Calculated properties

compound; symmetry; system; theory; remark; result
MgCd2Zn3O6; C222; +3% [100]/[010] shear strain; GGA-PBE; -; "strain-induced change in total energy 2.048 meV atom⁻¹; τ 1.569 GPa"
Na6O2BrI; P4/mmm; -0.5% biaxial strain in the (100) plane; MACE-MPA-0 (machine-learned potential); -; "strain-induced change in total energy 0.218 meV atom⁻¹; half-trace of the in-plane stress tensor (compression negative) -0.333 GPa"
CoNi3GeSi3; Pm; (001) biaxial strain, ε = +1%; GGA-PBEsol; -; "strain-induced change in total energy 2.201 meV atom⁻¹; half-trace of the in-plane stress tensor (compression negative) 2.962 GPa"
silica; I4/mmm; (001) biaxial strain, ε = +1.5%; GGA-PBE; -; "strain-induced change in total energy 4.047 meV atom⁻¹; half-trace of the in-plane stress tensor (compression negative) 2.503 GPa"
HfZrTi2Si8; C222; +2.4% [100]/[001] shear strain; PET-OMat-S (machine-learned potential); -; "strain-induced change in total energy 2.450 meV atom⁻¹; τ 2.103 GPa"
ZnHgSeTe; R3m; (10-10) biaxial strain, ε = -1.5%; GGA-PBEsol; -; "strain-induced change in total energy 2.966 meV atom⁻¹; half-trace of the in-plane stress tensor (compression negative) -1.112 GPa"
zinc-blende Si0.5Ge0.5; F-43m; +1.12% [110]/[001] shear strain; AM05; -; "strain-induced change in total energy 0.625 meV atom⁻¹; τ 0.819 GPa"
cesium lead chloride; R3m; (0001) biaxial strain, ε = -1%; SevenNet-l3i5 (machine-learned potential); doubtful; "strain-induced change in total energy 0.576 meV atom⁻¹; half-trace of the in-plane stress tensor (compression negative) -0.247 GPa"
TiFe3O6; R3; (0001) biaxial strain, ε = +1%; SevenNet-0 (machine-learned potential); -; "strain-induced change in total energy 1.681 meV atom⁻¹; half-trace of the in-plane stress tensor (compression negative) 2.536 GPa"
ordered Mg0.25Zn0.75O; Pmm2; (001) biaxial strain, ε = -0.75%; SCAN; -; "strain-induced change in total energy 0.418 meV atom⁻¹; half-trace of the in-plane stress tensor (compression negative) -0.631 GPa"
Zn2Ga3AlO8; R-3m; (0001) biaxial strain, ε = -0.75%; PET-OMat-S+D3(BJ) (machine-learned potential); -; "strain-induced change in total energy 1.338 meV atom⁻¹; half-trace of the in-plane stress tensor (compression negative) -2.808 GPa"
ordered ZnSe0.5Te0.5; P3m1; under uniaxial strain of +3% in the [0001] direction; PBE+D3(BJ); -; "strain-induced change in total energy 6.443 meV atom⁻¹; σ (uniaxial, tension positive) 2.780 GPa"
MgZn5O6; P3m1; -0.8% biaxial strain in the (10-10) plane; MACE-MPA-0+D3(BJ) (machine-learned potential); -; "strain-induced change in total energy 0.853 meV atom⁻¹; half-trace of the in-plane stress tensor (compression negative) -1.407 GPa"
Ni3Al5; P4/mmm; biaxially strained by +2% in the (001) plane, cell otherwise fixed; EAM (force field); doubtful: it relaxed to a cell whose proportions differ from the given one's by over 8%; "strain-induced change in total energy 8.431 meV atom⁻¹; half-trace of the in-plane stress tensor (compression negative) 5.221 GPa"
In5GaAs6; Cm; +3% [001]/[010] shear strain; PET-MAD-S 1.6 (machine-learned potential); -; "strain-induced change in total energy 2.117 meV atom⁻¹; τ 0.870 GPa"
TaNbN2; P-6m2; +3% biaxial strain in the (0001) plane; PET-MAD-S 1.6 (machine-learned potential); -; "strain-induced change in total energy 35.93 meV atom⁻¹; half-trace of the in-plane stress tensor (compression negative) 17.64 GPa"
tantalum pentoxide; Cmmm; (001) biaxial strain, ε = -0.5%; PET-OMat-S+D3(BJ) (machine-learned potential); -; "strain-induced change in total energy 1.262 meV atom⁻¹; half-trace of the in-plane stress tensor (compression negative) -2.943 GPa"
FePtNi3; I4mm; (001) biaxial strain, ε = -2%; PET-OMat-S (machine-learned potential); -; "strain-induced change in total energy 7.123 meV atom⁻¹; half-trace of the in-plane stress tensor (compression negative) -5.064 GPa"
KNi2In9; P6/mmm; (11-20) biaxial strain, ε = -2%; PET-OMat-S (machine-learned potential); -; "strain-induced change in total energy 4.103 meV atom⁻¹; half-trace of the in-plane stress tensor (compression negative) -1.359 GPa"
demicheleite-(Br) (bismuth sulfobromide); Pnma; under uniaxial strain of +1.2% in the [001] direction; PBE+D3(BJ); -; "strain-induced change in total energy 0.173 meV atom⁻¹; σ (uniaxial, tension positive) 0.232 GPa"
FeCo2CSn; P4/mmm; (001) biaxial strain, ε = +1.5%; PET-OMat-S (machine-learned potential); -; "strain-induced change in total energy 5.923 meV atom⁻¹; half-trace of the in-plane stress tensor (compression negative) 5.446 GPa"
ordered Sn0.375Si0.125Ge0.5; P3m1; (11-20) biaxial strain, ε = -1.2%; optB88-vdW; -; "strain-induced change in total energy 2.716 meV atom⁻¹; half-trace of the in-plane stress tensor (compression negative) -1.331 GPa"
magnesium oxide; Fm-3m; under uniaxial strain of -1.6% in the [111] direction; rigid-ion Morse (force field); -; "strain-induced change in total energy 1.980 meV atom⁻¹; σ (uniaxial, tension positive) -4.115 GPa"
WMoO5; Amm2; (001) biaxial strain, ε = +1.2%; SevenNet-0 (machine-learned potential); -; "strain-induced change in total energy 4.596 meV atom⁻¹; half-trace of the in-plane stress tensor (compression negative) 4.261 GPa"